Calculated properties

Si(100)-(2×1), with one H on each dimer atom, etch step (*Si)SiH3 → *SiH + SiH2(g) (SiH2 leaving; once the site has reacted with 2 H2), 1.18 nm² cell by RPBE//r2SCAN+rVV10 (remark: r2SCAN+rVV10 missed its lab check on barriers; a lower path may exist; the products lie above the transition state; the saddle covers only part of the step) -> activation barrier 1.53 eV, overall barrier (largest rise from any state to a later one, desorption included) 2.02 eV
GaAs(110), with one OH on each top Ga and one H on each top As, etch step *Ga + *AsH2 + HCl(g) → *Ga-Cl + AsH3(g) (HCl turning AsH2 into AsH3; once the site has reacted with 1 HCl), 1.35 nm² cell by ωB97M-V//r2SCAN+rVV10 (remark: not checked against measurements; a barrierless path may exist; a higher saddle may lie on the way; a lower path may exist; a surface atom is also pulled from its site; other bonds change too; the saddle covers only a later part of the step; the surface is metastable, as it has a lower form) -> activation barrier (from the adsorbed state) 0.73 eV
amorphous SiO2 film surface with an areal OH density of 4.1/nm², reaction O-H* + HfCp(OMe)3 → O-Hf(OMe)3* + CpH (HfCp(OMe)3 = (cyclopentadienyl)trimethoxohafnium), 1.45 nm² cell by r2SCAN+rVV10 (remark: this method missed its lab check on barriers; one patch of a glass that a learned potential made; the adsorbed and transition states count from slightly different forms of the surface; the reference surface relaxed to a lower form; the slab has a lower form) -> activation barrier (from the adsorbed state) 1.04 eV
Si0.5Ge0.5(100)-(2×1), with one H on each dimer atom, reaction Si-H* + TiCl4 → Si-TiCl3* + HCl (ligand exchange on a hydrogen-ended surface), 1.22 nm² cell by HSE06-D3(BJ)//r2SCAN+rVV10 with a CCSD(T) cluster correction (remark: not checked against measurements; one random arrangement of the alloy) -> activation barrier (from the adsorbed state) 1.65 eV, transition-state energy (relative to the separated reactants) 1.08 eV, reverse barrier (from the adsorbed products) 0.46 eV, overall barrier (largest rise from any state to a later one, desorption included) 1.65 eV
fluorinated α-Al2O3(0001) with 15.3 F/nm², ligand transfer F* + BCl3 → Cl* + BFCl2, which hands Cl to a top Al atom (originally bonded to 3 O and 3 F; already with 1 Cl in place of as many F), 1.37 nm² cell by r2SCAN+rVV10 (remark: this method missed its lab check on barriers; a surface atom is also pulled from its site) -> activation barrier (from the adsorbed state) 2.29 eV, transition-state energy (relative to the separated reactants) 1.96 eV, reverse barrier (from the adsorbed products) 0.16 eV
non-crystalline HfO2 with an adsorbate-free surface, reaction SiMe3(NMe2) → SiMe3* + NMe2* (dissociative adsorption), 1.19 nm² cell by RPBE//r2SCAN+rVV10 (remark: r2SCAN+rVV10 missed its lab check on barriers; one patch of a glass that a learned potential made) -> activation barrier (from the adsorbed state) 1.16 eV, transition-state energy (relative to the separated reactants) 1.35 eV, reverse barrier 1.76 eV, overall barrier (largest rise from any state to a later one) 1.35 eV
bare TiN(100), reaction [C5H4N]* + Ru(dmbd)(CO)3 → [C5H4N]Ru(dmbd)(CO)2* + CO (Ru(dmbd)(CO)3 = tricarbonyl(2,3-dimethylbutadiene)ruthenium) at a full inhibitor layer of pyridine (bound by pyridine → C5H4N* + ½ H2; 4.5 per nm²), less one molecule per cell,, 1.78 nm² cell by r2SCAN+rVV10 (remark: not checked against measurements; from a constrained structure, not a true saddle; its electronic state is in doubt) -> activation barrier (from the adsorbed state) 4.07 eV
Ge(100)-(2×1), with one H on each dimer atom, reaction Ge-H* + InMe3 → Ge-InMe2* + CH4 (ligand exchange on a hydrogen-ended surface), 1.28 nm² cell by ωB97M-V//r2SCAN+rVV10 with a CCSD(T) cluster correction (remark: not checked against measurements) -> activation barrier (from the adsorbed state) 1.11 eV, transition-state energy (relative to the separated reactants) 0.49 eV, reverse barrier (from the adsorbed products) 2.12 eV, overall barrier (largest rise from any state to a later one, desorption included) 1.11 eV
(110) surface of molybdenum carrying 3.6 Cl per nm² on the terrace, etch step *MoOCl2 + *Cl → MoOCl3(g) (the Mo is an adatom, and takes Cl from the terrace), 1.12 nm² cell by RPBE//r2SCAN+rVV10 (remark: not checked against measurements; a higher saddle may lie on the way; the saddle may be that of another motion) -> activation barrier 0.87 eV
GaN(0001), with three F for every four top Ga atoms, etch step *GaF2 + *N + HF(g) + HF(g) → *GaF2-F + *N-H + HF(g) (HF splitting its H-F bond over GaF2 and N, with a second HF as the proton's relay), 1.05 nm² cell by ωB97M-V//r2SCAN+rVV10 (remark: not checked against measurements; a barrierless path may exist; a higher saddle may lie on the way; the polar slab has an unscreened field; the saddle covers only a later part of the step) -> activation barrier (from the adsorbed state) 2.32 eV, transition-state energy (relative to the separated reactants) -0.01 eV
amorphous Si2N2O with 1.7 NH2, 3.4 OH and 3.4 NH per nm², reaction O-H* + B2H6 → O-BH2* + BH3* + H2 (with further changes of bonds), 1.18 nm² cell by rev-vdW-DF2//r2SCAN+rVV10 (remark: r2SCAN+rVV10 missed its lab check on barriers; a lower path may exist; its edge-sharing tetrahedra may be unusually reactive; one patch of a glass that a learned potential made; other bonds change too; the slab has a lower form) -> activation barrier (from the adsorbed state) 0.79 eV, transition-state energy (relative to the separated reactants) 0.45 eV
amorphous Si3N4 with 4.3 NH2 and 4.3 NH per nm², reaction N-H* + AsH3 → N-AsH2* + H2, 1.16 nm² cell by HSE06-D3(BJ)//r2SCAN+rVV10 (remark: r2SCAN+rVV10 missed its lab check on barriers; its edge-sharing tetrahedra may be unusually reactive; one patch of a glass that a learned potential made; the saddle covers only part of the step; the slab has a lower form) -> activation barrier (from the adsorbed state) 2.36 eV, transition-state energy (relative to the separated reactants) 1.85 eV